CuAu-ordered GaP0.5As0.5; GLLB-SC (remark: doubtful); effective mass of electrons 0.10 m₀
SnPbSTe (R3m, rhombohedral); DFT-PBE (remark: doubtful: the gap is so narrow that the bands may be inverted); effective mass of electrons 0.13 m₀
HgCdMgTe3 (Imm2, orthorhombic); DFT-r2SCAN; effective mass of electrons 0.10 m₀
SnTiSe4 (P2221, orthorhombic), 2 + 2 superlattice; LAK; effective mass of electrons 0.60 m₀
ordered Mo0.5W0.5SSe0.75Te0.25 (Pm, monoclinic), 2 + 2 superlattice; rSCAN; effective mass of electrons 0.63 m₀
LaTeCl (Pnma); DFT-PBE; effective mass of electrons 0.54 m₀
ordered In0.5Ga0.5As0.5P0.5 (Pmm2, orthorhombic); DFT-PBE; effective mass of electrons 0.03 m₀
GaScO3 (P63/mmc, hexagonal); DFT-r2SCAN; effective mass of electrons 0.40 m₀